{"compound": "tetragonal polymorph of Hf₀.₅Zr₀.₅O₂ (P42/nmc) with silicon replacing 6.25% of the host cations", "system": "clamped to the polar phase's (111) plane at +2% biaxial strain, in its own lowest orientation, one quasi-random Hf15Zr15Si2O64 cell", "method": "LDA", "remark": "the same calculation in r2SCAN+rVV10 missed its lab check; the tetragonal cell is distorted, and is tetragonal only on average", "tr(ε^S)/3 (static, relative)": 28.3, "static εzz at fixed strain, z along the film normal and the fourfold axis at about 55° to z": 24.4, "lowest principal clamped static permittivity ε^S": 21.8, "intermediate principal value of the clamped static dielectric tensor": 28.0, "largest principal static relative permittivity ε^S": 35.1}
{"compound": "polar orthorhombic Hf₀.₅Zr₀.₅O₂ (space group 29) with cation-site Sc at 6.25% and compensating O vacancies on 1.56% of the O sublattice", "system": "(001) film at +3% biaxial strain, one quasi-random Hf15Zr15Sc2O63 cell", "method": "GGA-PBEsol", "remark": "not checked against measurements", "tr(ε^S)/3 (static, relative)": 28.1, "out-of-plane static dielectric constant at fixed strain": 28.5, "mean electronic dielectric constant": 5.26, "long-axis (a) static dielectric constant, strain-clamped": 22.9, "κ along b (static, fixed strain)": 33.0, "static dielectric constant parallel to the polarization axis c at constant strain": 28.5}
{"compound": "tetragonal (P42/nmc) ZrO2 with Al on 9.38% of the cation sites and V on 9.38% of the cation sites", "system": "stress-free, one quasi-random Zr26Al3V3O64 cell", "method": "r²SCAN", "remark": "the same calculation in r2SCAN+rVV10 missed its lab check; the tetragonal cell is distorted, and is tetragonal only on average; the cell is held, and may deform if free; linear only in small fields", "tr(ε^S)/3 (static, relative)": 34.5, "lowest principal clamped static permittivity ε^S": 19.7, "intermediate principal value of the clamped static dielectric tensor": 39.2, "largest principal static relative permittivity ε^S": 44.5}
{"compound": "ZrO₂ (polar orthorhombic, No. 29) doped with In and Nb on 3.12% and 3.12% of the cation sites respectively", "system": "stress-free, one quasi-random Zr30InNbO64 cell", "method": "GGA-PBEsol", "tr(ε^S)/3 (static, relative)": 26.7, "long-axis (a) static dielectric constant, strain-clamped": 23.0, "κ along b (static, fixed strain)": 29.3, "static dielectric constant parallel to the polarization axis c at constant strain": 27.9}
{"compound": "monoclinic (P21/c) Hf0.5Zr0.5O2 with Sc on 12.5% of the cation sites and compensating vacancies on 3.12% of the O sites", "system": "clamped to the polar phase's (111) plane at +2% biaxial strain, in its own lowest orientation, one quasi-random Hf14Zr14Sc4O62 cell", "method": "r²SCAN+rVV10", "remark": "not checked against measurements", "tr(ε^S)/3 (static, relative)": 19.3, "ε⊥ at constant strain (long axis ≈55°, twofold axis ≈55° to the film normal, normal within the obtuse monoclinic angle)": 20.3, "mean electronic dielectric constant": 4.77, "lowest principal clamped static permittivity ε^S": 16.9, "intermediate principal value of the clamped static dielectric tensor": 20.4, "largest principal static relative permittivity ε^S": 20.5}
{"compound": "rutile-based superlattice of TiO₂ and SnO₂ layered parallel to the (100) plane", "system": "1 and 3 cation planes in turn, stress-free, space group P2, the ideal rutile cell's axes, single domain at 0 K and fixed strain", "method": "GGA-PBEsol", "remark": "the same calculation in r2SCAN+rVV10 missed its lab check; undoped rutile TiO2 comes out much too soft", "⟨εs⟩": 17.3, "static k value (out of plane)": 16.2, "static dielectric tensor component εaa": 16.2, "total (electronic + ionic) dielectric constant along b": 18.0, "static dielectric tensor component εcc": 17.8}
{"compound": "TiO₂ in the rutile structure with Si occupying 2 of the Ti sites in 8 formula units", "system": "one quasi-random cell, stress-free, space group Cm, the ideal rutile cell's axes a ≤ b, single domain at 0 K and fixed strain", "method": "GGA-PBEsol", "remark": "the same calculation in r2SCAN+rVV10 missed its lab check; a very soft mode makes the permittivity uncertain along one axis; the cell is polar, so this may be a frozen ferroelectric's response; undoped rutile TiO2 comes out much too soft", "⟨εs⟩": 225, "static dielectric tensor component εaa": 310, "total (electronic + ionic) dielectric constant along b": 310, "static dielectric tensor component εcc": 53.7}
{"compound": "polar orthorhombic (Pca21) HfO₂ with 25% Zr on the cation sites, the dopants filling adjacent cation planes in turn, normal to the a axis", "system": "stress-free, Hf24Zr8O64 cell", "method": "r²SCAN", "tr(ε^S)/3 (static, relative)": 22.6, "long-axis (a) static dielectric constant, strain-clamped": 19.8, "κ along b (static, fixed strain)": 24.7, "static dielectric constant parallel to the polarization axis c at constant strain": 23.2}
{"compound": "SrTiO₃ crystallized in a perovskite lattice", "system": "(111) film clamped to the lattice of SrIrO3, space group Cc, pseudocubic axes a ≤ b ≤ c, single domain at 0 K and fixed strain", "method": "r²SCAN+rVV10 with PBEsol's Born charges and ε∞", "remark": "this method missed its lab check; a very soft mode makes the permittivity uncertain normal to the film; functionals disagree over twofold along one direction; functionals disagree on how polar it is; the cell is polar, so this may be a frozen ferroelectric's response; omits the quantum motion that keeps real SrTiO3 non-polar", "⟨εs⟩": 245, "static out-of-plane permittivity": 197, "static dielectric tensor component εaa": 168, "total (electronic + ionic) dielectric constant along b": 284, "static dielectric tensor component εcc": 284}
{"compound": "Sr-site co-substituted SrTiO₃ perovskite (1 La + 1 Li, 4-f.u. cell)", "system": "lowest arrangement found, stress-free, space group Cm, pseudocubic axes a ≤ b ≤ c, single domain at 0 K and fixed strain", "method": "GGA-PBEsol", "remark": "the same calculation in r2SCAN+rVV10 missed its lab check; the cell is polar, so this may be a frozen ferroelectric's response; omits the quantum motion that keeps real SrTiO3 non-polar", "⟨εs⟩": 61.0, "static dielectric tensor component εaa": 89.4, "total (electronic + ionic) dielectric constant along b": 54.6, "static dielectric tensor component εcc": 39.1}
{"compound": "polar orthorhombic Hf₀.₅Zr₀.₅O₂ (space group 29) with cation-site Ba at 3.12% and compensating O vacancies on 1.56% of the O sublattice", "system": "(001) film at 0% biaxial strain, one quasi-random Zr16Hf15BaO63 cell", "method": "r²SCAN+rVV10", "remark": "not checked against measurements", "tr(ε^S)/3 (static, relative)": 23.3, "out-of-plane static dielectric constant at fixed strain": 24.9, "mean electronic dielectric constant": 4.88, "long-axis (a) static dielectric constant, strain-clamped": 20.6, "κ along b (static, fixed strain)": 24.4, "static dielectric constant parallel to the polarization axis c at constant strain": 24.9}
{"compound": "tetragonal (P42/nmc) HfO2 with Nd on 6.25% of the cation sites and compensating vacancies on 1.56% of the O sites", "system": "clamped to the polar phase's (111) plane at -2% biaxial strain, in its own lowest orientation, one quasi-random Hf30Nd2O63 cell", "method": "GGA-PBEsol", "remark": "the same calculation in r2SCAN+rVV10 missed its lab check; the tetragonal cell is distorted, and is tetragonal only on average; linear only in small fields", "tr(ε^S)/3 (static, relative)": 31.5, "static εzz at fixed strain, z along the film normal and the fourfold axis at about 55° to z": 37.3, "lowest principal clamped static permittivity ε^S": 26.0, "intermediate principal value of the clamped static dielectric tensor": 28.0, "largest principal static relative permittivity ε^S": 40.3}
{"compound": "CaTiO₃ perovskite containing 1 calcium vacancy and 1 oxygen vacancy per 8 formula units", "system": "lowest arrangement found, stress-free, space group Pm, pseudocubic axes a ≤ b ≤ c, single domain at 0 K and fixed strain", "method": "LDA", "remark": "the same calculation in r2SCAN+rVV10 missed its lab check; functionals disagree over twofold along one direction; functionals give different space groups; the cell is polar, so this may be a frozen ferroelectric's response; r2SCAN+rVV10 overestimates undoped CaTiO3's permittivity", "⟨εs⟩": 123, "static dielectric tensor component εaa": 66.3, "total (electronic + ionic) dielectric constant along b": 49.7, "static dielectric tensor component εcc": 254}
{"compound": "tetragonal polymorph of Hf₀.₅Zr₀.₅O₂ (P42/nmc) with 12.5% of its cation sites taken by Y and 12.5% by Ta", "system": "stress-free, one quasi-random Hf12Zr12Y4Ta4O64 cell", "method": "LDA", "remark": "the same calculation in r2SCAN+rVV10 missed its lab check", "tr(ε^S)/3 (static, relative)": 34.2, "lowest principal clamped static permittivity ε^S": 24.8, "intermediate principal value of the clamped static dielectric tensor": 38.0, "largest principal static relative permittivity ε^S": 39.6}
{"compound": "rutile TiO₂ with 2 Ti replaced by Al and 1 oxygen vacancy in a supercell of 16 formula units", "system": "lowest arrangement found, (001) film at -1% biaxial strain, space group Fmm2, the ideal rutile cell's axes a ≤ b, single domain at 0 K and fixed strain", "method": "LDA", "remark": "the same calculation in r2SCAN+rVV10 missed its lab check; the rutile cell can't hold a distortion that may lower it; functionals disagree on whether it's polar; the cell is polar, so this may be a frozen ferroelectric's response; undoped rutile TiO2 comes out much too soft", "⟨εs⟩": 149, "static out-of-plane permittivity": 307, "static dielectric tensor component εaa": 69.8, "total (electronic + ionic) dielectric constant along b": 69.8, "static dielectric tensor component εcc": 307}
{"compound": "monoclinic (P21/c) ZrO2 with Se on 6.25% of the anion sites", "system": "stress-free, Zr32O60Se4 cell", "method": "LDA", "tr(ε^S)/3 (static, relative)": 23.0, "lowest principal clamped static permittivity ε^S": 18.4, "intermediate principal value of the clamped static dielectric tensor": 25.0, "largest principal static relative permittivity ε^S": 25.5}
{"compound": "tetragonal polymorph of Hf₀.₅Zr₀.₅O₂ (P42/nmc) with 3.12% of its cation sites taken by Ge and 3.12% by Ti", "system": "stress-free, one quasi-random Hf15Zr15GeTiO64 cell", "method": "HSE", "remark": "the same calculation in r2SCAN+rVV10 missed its lab check; the tetragonal cell is distorted, and is tetragonal only on average; the cell is held, and may deform if free", "tr(ε^S)/3 (static, relative)": 45.8, "lowest principal clamped static permittivity ε^S": 19.2, "intermediate principal value of the clamped static dielectric tensor": 54.7, "largest principal static relative permittivity ε^S": 63.4}
{"compound": "(La, Al) co-substituted perovskite CaTiO₃ (2 La on Ca sites and 2 Al on Ti sites per 8 formula units)", "system": "one quasi-random cell, stress-free, space group P1, pseudocubic axes a ≤ b ≤ c, single domain at 0 K and fixed strain", "method": "r²SCAN+rVV10 with PBEsol's Born charges and ε∞", "remark": "this method missed its lab check; the perovskite cell's tilts and polarity may come from its cation order; the cell is polar, so this may be a frozen ferroelectric's response; r2SCAN+rVV10 overestimates undoped CaTiO3's permittivity", "⟨εs⟩": 87.2, "static dielectric tensor component εaa": 90.6, "total (electronic + ionic) dielectric constant along b": 84.7, "static dielectric tensor component εcc": 86.4}
{"compound": "P42/nmc-phase ZrO₂ whose cation sites are 9.38% Cd and whose O sites are 4.69% vacant, the vacancies compensating the dopant", "system": "stress-free, one quasi-random Zr29Cd3O61 cell", "method": "GGA-PBEsol", "remark": "the same calculation in r2SCAN+rVV10 missed its lab check; the tetragonal cell is distorted, and is tetragonal only on average", "tr(ε^S)/3 (static, relative)": 33.8, "lowest principal clamped static permittivity ε^S": 28.1, "intermediate principal value of the clamped static dielectric tensor": 35.5, "largest principal static relative permittivity ε^S": 37.9}
{"compound": "polar orthorhombic HfO₂ (space group 29) with cation-site Al at 6.25% and compensating O vacancies on 1.56% of the O sublattice", "system": "(111) film at +1% biaxial strain, one quasi-random Hf30Al2O63 cell", "method": "GGA-PBEsol", "remark": "not checked against measurements", "tr(ε^S)/3 (static, relative)": 24.3, "out-of-plane static dielectric constant at fixed strain": 25.3, "mean electronic dielectric constant": 5.02, "long-axis (a) static dielectric constant, strain-clamped": 20.5, "κ along b (static, fixed strain)": 25.8, "static dielectric constant parallel to the polarization axis c at constant strain": 26.7}
{"compound": "Sn-doped monoclinic Hf₀.₅Zr₀.₅O₂ (P21/c) with 6.25% of cation sites doped and uncompensated O vacancies on 3.12% of O sites", "system": "stress-free, one quasi-random Hf15Zr15Sn2O62 cell", "method": "r²SCAN+rVV10", "remark": "not checked against measurements", "tr(ε^S)/3 (static, relative)": 19.8, "mean electronic dielectric constant": 4.94, "lowest principal clamped static permittivity ε^S": 16.6, "intermediate principal value of the clamped static dielectric tensor": 20.6, "largest principal static relative permittivity ε^S": 22.1}
{"compound": "lanthanum-doped Hf₀.₅Zr₀.₅O₂, monoclinic P21/c polymorph, 6.25% cation-site substitution, 1.56% of O sites vacant as compensation", "system": "stress-free, one quasi-random Hf15Zr15La2O63 cell", "method": "r²SCAN", "tr(ε^S)/3 (static, relative)": 19.7, "lowest principal clamped static permittivity ε^S": 16.5, "intermediate principal value of the clamped static dielectric tensor": 20.7, "largest principal static relative permittivity ε^S": 22.0}
{"compound": "P42/nmc-phase HfO₂ whose cation sites are 6.25% Gd and whose O sites are 1.56% vacant, the vacancies compensating the dopant", "system": "clamped to the polar phase's (111) plane at 0% biaxial strain, in its own lowest orientation, one quasi-random Hf30Gd2O63 cell", "method": "r²SCAN+rVV10", "remark": "this method missed its lab check; the tetragonal cell is distorted, and is tetragonal only on average", "tr(ε^S)/3 (static, relative)": 33.1, "static εzz at fixed strain, z along the film normal and the fourfold axis at about 55° to z": 29.5, "lowest principal clamped static permittivity ε^S": 21.4, "intermediate principal value of the clamped static dielectric tensor": 32.5, "largest principal static relative permittivity ε^S": 45.3}
{"compound": "Pca21-phase Hf₀.₅Zr₀.₅O₂ doped with 12.5% Y and 6.25% Ti (cation-site basis) and containing 3.12% compensating O vacancies (O-site basis)", "system": "stress-free, one quasi-random Hf13Zr13Y4Ti2O62 cell", "method": "GGA-PBEsol", "remark": "the polar phase is strongly distorted", "tr(ε^S)/3 (static, relative)": 26.2, "long-axis (a) static dielectric constant, strain-clamped": 22.3, "κ along b (static, fixed strain)": 27.3, "static dielectric constant parallel to the polarization axis c at constant strain": 28.9}